Ag2HgGeS2Te2 (Fmm2), (110) surface, 15.0 Å film / DFT-HSE06 / ionization potential: 5.38 eV
ZnAg₂F₅ (Cmcm), (010) face, 10.8 Å thick / HISS / work function: 8.42 eV